Simulation summary

* CdGe5Te6 (Cm): r2SCAN+rVV10 net magnetization 0.0 μ_B/atom
* TlSe-type InGaTe2 (I4/mcm): r2SCAN+rVV10 net magnetization 0.0 μ_B/atom
* lithium aluminum fluoride Li5Al6F4 (P-3m1): r2SCAN+rVV10 net magnetization 0.0 μ_B/atom
* Cs2Se (Fm-3m): r2SCAN+rVV10 net magnetization 0.0 μ_B/atom
* CaCl (P4/nmm): DFT (r2SCAN) net magnetization 0.0 μ_B/atom
* calcium aluminum nitride Ca3AlN3 (P2_1/c): DFT (r2SCAN) net magnetization 0.0 μ_B/atom
* thorium telluride ThTe (I4_1md): DFT (r2SCAN) net magnetization 0.0 μ_B/atom
* ThPo2 (Pnma): DFT (r2SCAN) net magnetization 0.0 μ_B/atom
* potassium zirconium lead oxide K16ZrPb12O4 (P-43n): r2SCAN+rVV10 net magnetization 0.0 μ_B/atom
* alpha-CuAlCl4: DFT (r2SCAN) net magnetization 0.0 μ_B/atom
* Ti2NCl2 (R-3m): rev-vdW-DF2 net magnetization 0.0 μ_B/atom
* cesium indium selenide CsInSe2 (I4/mcm): r2SCAN+rVV10 net magnetization 0.0 μ_B/atom
* Sr2SiSe3S (P2_1): r2SCAN+rVV10 net magnetization 0.0 μ_B/atom
* InRhSe2Cl2 (P2_1/m): r2SCAN+rVV10 net magnetization 0.0 μ_B/atom
* LaCd2SbO6 (P4_2/n): DFT (r2SCAN) net magnetization 0.0 μ_B/atom
* lithium hafnium bromide Li2HfBr6 (C2/m): r2SCAN+rVV10 net magnetization 0.0 μ_B/atom